Computed values

We ran r²SCAN on Mo2Mn3Co (space group R-3m, No. 166) and found that its modulus of rigidity is 120 GPa, its elastic modulus (E) is 292 GPa, its ν is 0.21, its density is 8.92 g/cc, its bulk modulus under hydrostatic loading is 165 GPa and its Ranganathan–Ostoja-Starzewski anisotropy index is 0.10.
When VIr2Pt (space group P4/mmm, No. 123) is calculated with r²SCAN, the worst-axis ρ_0λ is 8.27 ×10⁻¹⁶ Ω m² and the degree of spin polarization of the current is 19 %.
When Sr2UF8 (space group C2/m, No. 12) is calculated with r2SCAN+U shifted to the HSE06 gap, the absorption threshold for vertical transitions at α = 1 μm⁻¹ is 4.80 eV, the calculated absorption onset relative to the band gap is 1.06 eV, the absorption threshold for vertical transitions at α = 10 μm⁻¹ is 7.23 eV, the direct-transition absorption coefficient α(589 nm) is 0.00 per μm and the ideal PCE at 0.5 μm absorber thickness (direct transitions only) is 0.0 %.
We ran r²SCAN on CeRh3B2 (space group P6/mmm, No. 191) and found that its EFG tensor eigenvalue V_zz for Rh is -2.72 ×10²¹ V/m², its EFG asymmetry (Rh) is 0.01, its EFG tensor eigenvalue V_zz for B is -0.13 ×10²¹ V/m², its EFG asymmetry (B) is 0.00, its magnitude of C_Q(B) is 0.131 MHz and its highest ν_NQR(B) is 0.065 MHz.
When Y3O3Se (space group R-3) is calculated with r²SCAN, the EFG tensor eigenvalue V_zz for Y is 2.89 ×10²¹ V/m², the EFG asymmetry (Y) is 0.65, the EFG tensor eigenvalue V_zz for O is -1.55 ×10²¹ V/m², the EFG asymmetry (O) is 0.45, the magnitude of C_Q(O) is 0.960 MHz and the highest ν_NQR(O) is 0.278 MHz.
We ran r²SCAN on LaPd5InP2 (space group P4/mmm, No. 123) and found that its mean atomic volume is 17 Å^3/atom.
When MoMnGaN (space group P-3m1, No. 164) is calculated with r²SCAN, the normalized volume derivative of the magnetic moment, (V/M)(dM/dV) is 1.32 and the bulk modulus under hydrostatic loading is 160 GPa.
We ran HSE on NiPNO5 (space group Pmn2_1, No. 31) and found that its calculated minimum direct band gap is 2.82 eV.
When Y3Sc2Al3 (space group Immm, No. 71) is calculated with r²SCAN, the unscreened Drude plasma frequency ħω_p is 2.98 eV, the minimum unscreened plasma energy over polarizations is 2.24 eV, the lowest bulk plasmon energy is 13.28 eV, the solar energy absorption of an opaque layer is 44 %, the daylight transmittance of a 10 nm film is 19 % and the hyperbolic bandwidth is 0.00 eV.
We ran HSE on Na2TlAsBr6 (space group R3, No. 146) and found that its calculated minimum direct band gap is 2.96 eV, its bandgap calculated with spin–orbit coupling (SOC) is 2.66 eV and its calculated minimum direct band gap with spin-orbit coupling is 2.68 eV.
We ran r²SCAN on La3Ni4Zn4 (space group Immm, No. 71) and found that its C44 is 15.6 GPa, its C55 is 1.4 GPa and its C66 is 48.1 GPa.
We ran HSE on Ba2CuTeO6 (space group I4/mmm, No. 139) and found that its calculated band gap E_g is 3.0 eV.